First-principles data

We ran LAK ΔSCF on r2SCAN geometries on an In atom (neighbours O at 2.14, 2.18, 2.19, 2.20, 2.26 and 2.28 Å; nearest metal In at 2.95 Å) in amorphous In-Zn oxide (In:Zn = 2:1) (defect-free, quenched sample 6) (remark: not checked against measurements; a learned potential made the glass) and found that its ΔE_B(In 3d) with respect to the pristine-film In average is -0.14 eV.
We ran HSE06 ΔSCF on r2SCAN geometries on an In atom (with a share of the trapped electrons; neighbours O at 2.14, 2.16 and 2.18 Å; nearest metal In at 2.96 Å; 3.56 Å from the defect) at interstitial H (charge -1; as a hydroxyl; nearest metals In at 2.5 Å, Zn at 2.7 Å, Zn at 2.7 Å, In at 3.6 Å and Ga at 3.6 Å) in amorphous InGaZnO4 of low density (4.75 g/cm³) (remark: not checked against measurements; a learned potential made the glass; metals trap two of the electrons, and in HSE06 such forms are almost never as stable as charge +1; without the cell's charged background, about 0.2 eV higher per unit of positive charge) and found that its ΔE_B(In 3d) with respect to the pristine-film In average is -0.41 eV.
When Sn_In–V_P in zinc blende InP (space group #216) (charge 0, atom: In with 3 P at 2.59 to 2.71 Å and 1 In at 3.05 Å, 2.1 Å from the defect) is calculated with r2SCAN ΔSCF (remark: such values missed their lab check, which had only other elements; one k-point can split like atoms by about 0.3 eV), the In 3d binding energy shift with respect to the pristine bulk is -0.21 eV, the initial-state component of the indium 3d XPS chemical shift, referenced to the defect-free host is -0.01 eV and the final-state term of the In 3d CLS (referenced to the defect-free bulk) is -0.20 eV.
When an In atom (neighbours O at 2.13, 2.15, 2.16, 2.18, 2.25 and 2.26 Å; nearest metal In at 3.20 Å; 2.8 Å from the defect) at interstitial H (charge +1; as a hydroxyl; nearest metals In at 2.6 Å, In at 2.7 Å, In at 2.8 Å, In at 2.9 Å and In at 3.0 Å) in a-InZnO (In:Zn = 5:1) is calculated with r2SCAN ΔSCF (remark: not checked against measurements; a learned potential made the glass; without the cell's charged background, about 0.2 eV higher per unit of positive charge), the ΔE_B(In 3d) with respect to the pristine-film In average is 0.03 eV.